First-principles data

crystal  symmetry  system  method  remark  result
the reaction SiHI3* → SiI3* + H* on Si-terminated Mo5Si3(110)  -  -  rev-vdW-DF2  it probably has a faster way to split; DFT didn't follow the whole path  Si-H distance in the transition state (breaking bond) 1.53 Å; magnitude of the transition state's imaginary frequency (rigid slab) 38 cm-1; net Bader charge on the adsorbate in the transition state -0.11 e; zero-point correction to the forward barrier -0.02 eV
first transition state in the aqueous cleavage of the In-N bond of In(OH)F(H2O)-NHIn(OH)2(H2O) (a cluster model of InN) by H2O2 (keeping its O-O bond)  -  3 further explicit waters, etchant at 1 mol/L, a path on which the metal first binds the new group; at this point: In-O forms  B3LYP-D4/C-PCM  -  In-N distance (bond to the leaving group) 2.199 Å; magnitude of the imaginary frequency 110 cm-1; In-O distance (forming bond) 3.041 Å; angle between the forming bond and the bond to the leaving group 101 degrees
Mo  #229  ordered alloy formed by replacing 1 out of every 16 Mo atoms with Ir, uncharged Mo₁₅Ir ordered cell, symmetry Pm-3m, pulled along [100] under uniaxial stress  r2SCAN meta-GGA  -  volume change (at 12.5% tensile strain) 4.4 %; volume change (at 13.8% tensile strain) 4.4 %; volume change (at 15% tensile strain) 4.3 %
Al(N(CH3)2)Cl adsorbed on Al/Cu-terminated η2-CuAl(001) (axes b < c < a)  -  -  rev-vdW-DF2  -  net Bader charge on the adsorbate -0.10 e; work function change on adsorption (one adsorbate per 1.23 nm²) 0.29 eV; highest harmonic wavenumber of the adsorbate 3005 cm-1
O substituted for the threefold N of a dangling bond backed by two Si and one Ga, near the interface of Si₃N₄ with the polar faces of Al₀.₂₅Ga₀.₇₅N  -  interface 1, a-Si₃N₄ on the metal face of Al₀.₂₅Ga₀.₇₅N(0001), 1.4 Å into the Si₃N₄  HISS  one site in one model; a metastable level in HSE06; its depth differs with its charge; the same calculation in HSE06 missed its lab check  transition level above valence band of Al0.25Ga0.75N (-1/-2) 4.07 eV
BN  F-43m  cleavage on the (111) plane, cut between atomic planes 1.56 Å apart, with B outermost on one side and N on the other  r2SCAN meta-GGA  -  largest atomic magnetic moment (at a rigid opening of 1.4 Å) 0.38 μB; largest atomic magnetic moment (at a rigid opening of 1.9 Å) 0.46 μB; largest atomic magnetic moment (at a rigid opening of 2.6 Å) 0.48 μB; largest atomic magnetic moment (at a rigid opening of 3.6 Å) 0.50 μB
wurtzite AlN co-doped with Mg (8.33% of cation sites) and Ge (8.33% of cation sites)  -  zero stress, single Al₄₀Mg₄Ge₄N₄₈ SQS, homogeneous polarization switching via the nonpolar h-BN-like phase  r2SCAN meta-GGA  the same calculation in r2SCAN+rVV10 missed its lab check; real films switch at far lower fields  intrinsic coercive field from the path's steepest slope (forward) 31.8 MV/cm; intrinsic coercive field from the path's steepest slope (backward) 31.5 MV/cm
low quartz (SiO₂)  -  vacancy-H pair (V_{O}–Hᵢ), total spin moment of 0 μB in the +1 charge state and 1 μB in the 0 charge state  HSE06 hybrid DFT  one charge is never the lowest (negative U); one vibration describes it poorly; from an extrapolated curve; such barriers missed their lab check, and real ones can be far lower  classical capture barrier from the configuration-coordinate curves (electron capture at charge +1) 0.11 eV; Marcus capture barrier (electron capture at charge +1) 0.03 eV
GaAs  #216  As-core undissociated 60° dislocation with Sn on the Ga site,, Burgers vector 1/2⟨110⟩, line along ⟨110⟩, glide plane (111), core structure: glide set, with a 5/7 ring and a single period, one defect per 16.0 Å of line  HSE06 on r2SCAN geometries  the same calculation in r2SCAN missed its lab check in Si; includes the potential of a charged line, which depends on the cell  binding energy to the dislocation (positive if they attract, charge +1) 0.25 eV
B4 ZnO  -  Ag-Sn pair (Ag_{Zn}–Sn_{Zn}), most favourable atomic arrangement for each defect charge  HSE06 hybrid DFT  not checked against measurements  change in formation energy at a hydrostatic volume change of -1.5% (charge +2, Fermi level at the valence band top) 268 meV; change in formation energy at a hydrostatic volume change of +1.5% (charge +2, Fermi level at the valence band top) -266 meV; change in formation energy at -2% biaxial strain in the (001) plane (charge +2, Fermi level at the valence band top) 507 meV; change in formation energy at +2% biaxial strain in the (001) plane (charge +2, Fermi level at the valence band top) -518 meV; change in formation energy at -1% strain under uniaxial stress along [100] in the most favourable orientation (charge +2, Fermi level at the valence band top) 83 meV; change in formation energy at +1% strain under uniaxial stress along [100] in the most favourable orientation (charge +2, Fermi level at the valence band top) -77 meV
a-InGaZnO (In:Ga:Zn = 3:1:2)  -  Zn atom (bonded to 5 O; 3.56 Å from the defect) at interstitial H (charge +1; as a hydroxyl; nearest metals In at 2.4 Å, In at 2.4 Å, Ga at 2.4 Å, Zn at 2.6 Å and Zn at 3.2 Å)  HSE06 on r2SCAN geometries  such values missed their lab check; a learned potential made the glass; the sign means little, as η is near 1  quadrupole coupling C_Q of ⁶⁷Zn -12.7 MHz
an O vacancy with added 2 H near the interface of monoclinic HfO2(001) on amorphous SiO2  -  0.7 Å into the monoclinic HfO2 from interface 1  HISS  one site in one model; not checked against measurements  passivation reaction energy (negative if exothermic) exchanging atoms with H2 molecules (Fermi level at mid-gap of monoclinic HfO2) -0.65 eV
gas-phase ligand exchange between Ta(N(CH₃)₂)5 and Al(CH₃)₃ yielding Ta(N(CH₃)₂)4(CH₃) and Al(N(CH₃)₂)(CH₃)₂  -  -  ωB97M-V//ωB97X-D3(BJ)  not checked against measurements  reaction enthalpy at 298 K -5.3 kJ/mol; Gibbs energy of reaction at 100 °C and 1 bar -10.9 kJ/mol; Gibbs energy of reaction at 200 °C and 1 bar -12.4 kJ/mol; Gibbs energy of reaction at 300 °C and 1 bar -14.0 kJ/mol; Gibbs energy of reaction at 400 °C and 1 bar -15.5 kJ/mol
C-type Y₂O₃  -  Cl substitutional on O, charge 0, spin 1/2, about C1 symmetry, nucleus: O with 4 Y at 2.22 to 2.30 Å, 4.24 Å from the atom with the most spin  DD-PBE0 on HSE06 geometries  -  isotropic ¹⁷O hyperfine coupling a -11.2 MHz; axial ¹⁷O hyperfine coupling b (A∥ = a + 2b) -2.19 MHz; quadrupole coupling eQVzz/h of ¹⁷O -0.66 MHz; net spin on the atom (in its Voronoi cell) 0.043 electrons
interstitial O near the interface of HfO2 on GaN(0001)  -  3.3 Å into the GaN from interface 1, the Ga face, (0001), of GaN against HfO2, bonded to 4 Ga at charge +2, bonded to 2 Ga + 1 N at charge 0  HSE06 hybrid DFT  one site in one model; the defect moves or rebonds away from this site  net spin moment (charge state +1) 1 μB; length of the O atom's shortest bond, to Ga (charge state +1) 1.962 Å; intrinsic atomic orbital (IAO) charge of the O atom (charge state +1) -0.71 e; largest Hirshfeld spin of one atom, on N (charge state +1) 0.55 μB
O₂* → 2 O* on Cl-precovered Ru(0001) (5.9 Cl/nm²)  -  periodic surface cell of 1.02 square nanometres  optB88-vdW//rev-vdW-DF2  the same calculation in rev-vdW-DF2 missed its lab check on clean surfaces' barriers; any barrier to entering the layer is left out  energy of the transition state relative to the gas-phase reactant -1.86 eV